Computed values

1. Fe₃RhSb₈ in P2/m, neutral missing iron atom (site 2 of 2), vs. pure elements, 24 atoms/cell: PBEsol formation energy 1.15 eV